Simulation summary

CsAlAsH (space group P3m1), (0001) in-plane biaxial strain of +2.4%, no out-of-plane cell relaxation by TM → electron effective mass m* 0.19 m_0
Ti2W2N3 (space group I4/mmm) by AM05 → density of states within about 0.2 eV of the Fermi energy 0.350 states/eV per atom
tetragonal YNbO4, biaxially strained by -1% in the (001) plane by DFT (PBEsol) → electron effective mass m* 2.15 m_0
TaNb2ReS8 (space group P-6m2) by HSE06+D3(BJ) → density of states within about 0.4 eV of the Fermi energy 0.462 states/eV per atom
MgHfPtZn (space group P42/mmc), biaxially strained by +3.6% in the (001) plane by r2SCAN meta-GGA → strain along the (001) plane normal -5.004 %
ordered ScTe0.75Se0.25 (space group Cmmm), Imma ordering, 42% unlike pairs by MS-B86bl (remark: doubtful: it includes the strain energy of another functional's geometry) → formation energy -1.24 eV per atom
CsRb2Ag3As2 (space group R-3m), biaxially strained by -3% in the (0001) plane by HSE06 hybrid DFT → calculated bandgap 1.87 eV
Hf5Pt3 (space group P-4m2) by WC → density of states within about 0.2 eV of the Fermi energy 0.694 states/eV per atom